First-principles data

Calculations on LuRhF$_6$ [R$\bar{3}$] with HSE06 (remark: doubtful: it relaxed to a cell whose proportions differ from the given one's by over 8%) yield an elastic constant C13 of 11.95 GPa, an elastic constant C33 of 56.29 GPa, an elastic constant C44 of 32.76 GPa, a Poisson's ratio (Hill average) of -0.036, a longitudinal speed of sound in a polycrystal of 2.916 km/s and a transverse speed of sound in a polycrystal of 2.098 km/s.